First-principles data

With HSE, we obtain for hexagonal wurtzite ZnO with 6.25% oxygen deficiency in the form of uncompensated vacancies (relaxed lattice, Zn$_{48}$O$_{45}$ simulation cell) (remark: this method missed its lab check) a calculated band-gap energy (counting any defect levels) of 2.78 eV.